First-principles data

Q: What does r²SCAN+rVV10//rev-vdW-DF2 give for *Rh(CH₂CHCHCH₂) → *Rh(CH₂CHCHCH) + *H over Rh(100) (remark: this method puts whole depositions too far uphill)?
A: The ΔE_r (each adsorbed species calculated separately) is -0.14 eV.